Calculated properties

## orthorhombic Ce2CoGe (space group Pmmn)
r2SCAN results
remark: the magnetic order is undecided
net magnetization: 0.31 μ_B/atom

## monoclinic In2O5Ti (space group C2/m)
r2SCAN+U, scaled to measurement results
r2SCAN+U photon energy of the ²E_g → ⁴A_2g line of tetravalent manganese: 1.81 eV